Fe11Si5 [Pm-3m, No. 221]; DFT (LDA); density of states within about 0.4 eV of the Fermi level: 0.818 states/eV per atom; largest spin moment on one atom: 2.702 μB
NbW2AlN4 (11-20) [P3m1, No. 156], 4.5 Å film; r²SCAN+SOC; ionization energy: 3.4 eV
Nb5Co (100) [Cmmm, No. 65], 9.1 Å film; DFT (LDA); work function: 4.2 eV
Mg5LaAg4 [P4/mmm], neutral Ag vacancy (site 2 of 2), 40-atom cell; DFT (LDA); density of states within about 0.4 eV of the Fermi level: 0.447 states/eV per atom
Lu2V2SeO7 [P1, No. 1], close pair; DFT-r2SCAN (remark: doubtful); interaction energy of the pair (negative for attraction): -1.417 eV
Sr2MgS3 (10-10) [P-3m1, No. 164], 3.5 Å film; TASK; calculated smallest direct gap: 2.859 eV
AgCu3 [P4/mmm, No. 123]; PET-OMAD-S (machine-learned potential); volume: 13 Å³/atom
Zr5AlPb2 (101) [I4/mcm, No. 140], 4.9 Å film; HSEsol; density of states within about 0.2 eV of the Fermi level: 0.726 states/eV per atom
InAl4N2P3 [R3m, No. 160]; DFT-PBEsol; lowest optical phonon at the zone centre (negative if imaginary): 56.68 cm⁻¹
Hf2FeIr2CuGa2 [P-4m2, No. 115], hafnium-site zirconium (Zr_Hf), 25% Zr; DFT (LDA); density of states within about 0.4 eV of the Fermi level: 0.493 states/eV per atom; spin polarisation near the Fermi level: 20.10 %
Sr6HfO8 [Fm-3m]; mBJ (remark: doubtful); hole mass (harmonic mean over directions): 1.500 m_e
Au2AgIn2 [Pmmn, No. 59], neutral native indium interstitial (In_i), 30-atom cell, from the pure elements; DFT-r2SCAN; formation energy: 0.7 eV
PdAuBi6 (11-20) [R-3, No. 148], 10.5 Å film; DFT-HSE06 (remark: doubtful: it includes the strain energy of another functional's geometry); surface energy: 0.5 J/m2
Mo7CrN8 [P3m1, No. 156]; AM05; density of states within about 0.4 eV of the Fermi level: 0.423 states/eV per atom
IrCoGe2 (110) [P4/mmm, No. 123], 8.2 Å film; PET-OMat-S (machine-learned potential); surface energy: 0.7 J/m2
BaSnO3 [R-3, No. 148], neutral barium vacancy (V_Ba), 40-atom cell, from the pure elements; MACE-MPA-0 (machine-learned potential); formation energy: 4.9 eV
Ga5As4Sb (100) [I-4, No. 82], 9.1 Å film; r²SCAN+D3(BJ)-ATM; electron affinity: 3.7 eV
CdZn7S7Se [P3m1, No. 156], neutral oxygen interstitial (O_i), 48-atom cell, from the pure elements; DFT-PBEsol; formation energy: -0.1 eV
LaIrAl2 [R3m], Ni substituting for Ir, 1 in 16; rev-vdW-DF2 (remark: doubtful: it includes the strain energy of another functional's geometry); substitution energy: 1.0 eV
InAlBi2 (110) [I-42d, No. 122], 4.6 Å film; DFT-HSE06; ionization energy: 4.8 eV
SrY2Te4 [P2/m, No. 10], neutral yttrium vacancy (V_Y) (site 2 of 2), 28-atom cell; DFT-r2SCAN; mean outward shift of the defect site's first shell of neighbours: 0.023 Å; largest shift of a host atom: 0.100 Å
Y2SbTe (110) [P4/mmm, No. 123], 12.2 Å film; HISS+SOC; calculated band gap: 0.0 eV
RuIr4 [I4/m], (110) surface, 17.1 Å film; HSE12; density of states within about 0.2 eV of the Fermi level: 0.696 states/eV per atom
Y3Cu2Ga9 [C2/m, No. 12]; DFT-HSE06; density of states within about 0.4 eV of the Fermi level: 0.278 states/eV per atom
RbIrPoO6 [P312, No. 149], neutral native polonium interstitial (Po_i), 27-atom cell; DFT-HSE06; calculated widest gap near the Fermi level: 0.799 eV; calculated gap between filled and empty levels: 0.799 eV; net spin moment of the cell: 2 μB; largest spin moment on one atom: 0.561 μB
Ga2AlP2As [P3m1, No. 156], neutral aluminum vacancy (V_Al) (next to 1 As and 3 P), 36-atom cell; DFT-r2SCAN; mean outward shift of the defect site's first shell of neighbours: -0.038 Å; largest shift of a host atom: 0.269 Å
Fe7GaAl4 (10-10) [P-3m1, No. 164], 3.5 Å film; mBEEF; work function: 4.4 eV
InGa6P7 [R3, No. 146]; MACE-MPA-0 (machine-learned potential); formation energy: -0.4 eV/atom
FePt2 (001) [I4/mmm, No. 139], 17.0 Å film; DFT-r2SCAN; calculated band gap: 0.0 eV
W3MoCr2 [P4/mmm], (110) surface, 8.6 Å film; DFT-PBEsol; work function: 4.9 eV
Ti2Pt2Pd [P4/mbm, No. 127], neutral titanium vacancy (V_Ti), 30-atom cell; DFT-PBEsol; density of states within about 0.4 eV of the Fermi level: 0.758 states/eV per atom
Hf2IrAl3 [R-3m, No. 166]; DFT-PBEsol; density of states within about 0.4 eV of the Fermi level: 0.663 states/eV per atom